Crystal, Space group, Case, Method, Remark, WF [eV]
Zr8Bi, No. 139, "(001) facet, t_film = 4.2 Å", r2SCAN, -, 3.53
Cu6Zn, No. 148, "(10-11) facet, t_film = 12.7 Å", vdW-DF3-opt2, -, 4.65
CaMgZn2Al, No. 119, "(100) facet, t_film = 10.5 Å", r2SCAN, -, 3.63
EuPdGe3, I4mm, "(100) surface, 6.6 Å film", PBEsol, -, 4.10
YPdAs, No. 62, "(100) facet, t_film = 13.9 Å", rev-vdW-DF2, -, 2.72
HfTiMo2N4, C2/m, "(010) surface, 5.8 Å film", HISS, -, 2.90
Zr2NbIn, No. 123, "(110) facet, t_film = 5.0 Å", PBEsol, -, 4.16
FePd5Cu6, Immm, "(001) surface, 11.5 Å film", WC, -, 4.83
FeCo4Al3, P4/mmm, "(110) surface, 10.0 Å film", PBEsol, -, 4.95
Ti4AuC2As, No. 187, "(11-20) facet, t_film = 6.2 Å", PBEsol, -, 3.80
Ti2Co2Pd, No. 127, "(100) facet, t_film = 10.1 Å", BEEF-vdW, -, 4.11
ZrTiCu, -, "film, in (110) orientation,, with a thickness of about 9 Å", PBEsol, -, 3.92
Ti3Ir, No. 71, "(010) facet, t_film = 6.6 Å", LDA, -, 4.06
Y5Pd4In, No. 123, "(110) facet, t_film = 9.9 Å", HSE12s, -, 3.19
Nb2RhCo, P4/mmm, "(110) surface, 5.9 Å film", r2SCAN, -, 4.24
MgSc4Ag, -, "film, in (101) orientation,, ~13 Å thick, outermost Sc replaced by Y", EV93, -, 2.66
CuZn2Al, -, "film, in (100) orientation,, roughly 9 angstroms thick, using the ordered phase's crystallographic axes, outermost aluminum atoms replaced by gold", r2SCAN, -, 4.78
Mg4ScRh5, No. 123, "(110) facet, t_film = 8.8 Å", r2SCAN, -, 4.21
RhNi4Al5, No. 123, "(110) facet, t_film = 8.2 Å", r2SCAN+rVV10, -, 4.89
Ca5ZnIn4, -, "film, in (110) orientation,, ~8 Å thick, outermost In replaced by Tl", r2SCAN, -, 3.40
Sr4ZnIn, -, "film, in (110) orientation,, ~8 Å thick, outermost In replaced by Cd", rMS-RPBEl, -, 2.56
YCo2AlC, No. 63, "(100) facet, t_film = 5.7 Å", r2SCAN, -, 4.25
CaAg2GaS4, No. 121, "(100) facet, t_film = 16.9 Å", PBEsol, -, 6.17
TaRh2, No. 141, "(001) facet, t_film = 12.0 Å", r2SCAN, -, 4.80
Mn2Rh3Ge, No. 164, "(11-20) facet, t_film = 8.5 Å", PBEsol, -, 4.78
P, -, "O substituting for P in a sheet, 1 in 48", HSE06, doubtful: the cell isn't fully relaxed, 4.91
PtCoGe, No. 156, "(11-20) facet, t_film = 6.1 Å", r2SCAN, -, 4.83
HfCuSiAs, No. 129, "(100) facet, t_film = 5.4 Å", rMS-RPBEl, -, 4.52
TlNi3O6, No. 12, "(010) facet, t_film = 12.7 Å", PBEsol, doubtful, 5.47
Y4PtZn2Al, R-3m, "(11-20) surface, 7.5 Å film", LDA, -, 3.16
Pd3S2, R32, "(10-11) surface, 8.7 Å film", HSE06, -, 4.98
AlB2-type GdB2, -, "(11-20) facet, t_film = 8.2 Å", HSE06, -, 2.84